Computed values

DFT-r2SCAN gives monoclinic Y-Pt-Ga compound YPtGa4 (P21/m) a unit cell dimension a of 4.238 Å, a unit-cell parameter b of 6.697 Å and a c-axis lattice parameter of 7.956 Å.
DFT-r2SCAN gives a Fe dopant on an Ir site (Fe(Ir)) in cubic Ir-Ni-Ga compound Ir2NiGa (Fm-3m) (1/16 substitution) a unit cell dimension a of 5.950 Å, an avg. dopant–NN distance (8 neighbors) of 2.529 Å and a volume change per atom of -0.371 %.
DFT-r2SCAN gives Au substituting for Zn (site 1 of 4) in Cd3HgZn4S8 (Pm) (1 in 8) a unit cell dimension a of 6.881 Å, a unit-cell parameter b of 3.976 Å, a c-axis lattice parameter of 13.41 Å, an avg. dopant–NN distance (4 neighbors) of 2.482 Å and a volume change per atom of 0.694 %.
DFT-HSE06 gives orthorhombic RbCu2I3 (rubidium copper iodide) (Pnma) a unit cell dimension a of 14.38 Å, a unit-cell parameter b of 5.506 Å, a c-axis lattice parameter of 10.98 Å, a ρ of 4.532 g/cm^3, an average distance from each atom to its closest neighbor of 2.827 Å and a shortest interatomic distance d_min of 2.625 Å.
DFT-r2SCAN predicts that Cd2SSe (Cm) has a unit cell dimension a of 15.67 Å, a unit-cell parameter b of 4.253 Å and a c-axis lattice parameter of 7.361 Å.
DFT-HSE06 predicts that monoclinic Cd3S2Te (Cm) has a unit cell dimension a of 15.99 Å, a unit-cell parameter b of 4.326 Å and a c-axis lattice parameter of 10.24 Å.
DFT-r2SCAN gives V3Ta2NbC6 (P4mm) a unit cell dimension a of 3.066 Å and a c-axis lattice parameter of 13.02 Å.
DFT-r2SCAN predicts that triclinic In3GaP2Sb2 (P1) has a unit cell dimension a of 4.304 Å, a unit-cell parameter b of 7.510 Å and a c-axis lattice parameter of 7.520 Å.
DFT-r2SCAN predicts that a Pb dopant on a Ba site (Pb(Ba)) in orthorhombic BaScCuTe3 (barium scandium copper telluride) (Cmcm) (1/6 substitution) has a unit cell dimension a of 4.312 Å, a unit-cell parameter b of 14.77 Å, a c-axis lattice parameter of 11.03 Å, an avg. dopant–NN distance (10 neighbors) of 3.572 Å and a volume change per atom of -1.140 %.
DFT-r2SCAN gives tetragonal La4Al2O (lanthanum aluminum oxide) (I4/mmm) a unit cell dimension a of 4.901 Å, a c-axis lattice parameter of 16.83 Å, a ρ of 5.139 g/cm^3, an average distance from each atom to its closest neighbor of 2.808 Å and a mean bond length at the Al site for 9-fold coordination of 3.408 Å.
DFT-PBEsol gives Ga substituting for Ge in GeTe2 (I-4) (1 in 10) a unit cell dimension a of 5.749 Å, a c-axis lattice parameter of 11.26 Å, an avg. dopant–NN distance (4 neighbors) of 2.635 Å and a volume change per atom of -1.265 %.
rVV10 gives an I dopant on a S site (I(S)) (site 2 of 3) in rhombohedral Sb4S3SeTe2 (R3m) (x_I = 16.7%) a unit cell dimension a of 4.130 Å, a c-axis lattice parameter of 59.94 Å, an avg. dopant–NN distance (3 neighbors) of 3.238 Å and a volume change per atom of 3.979 %.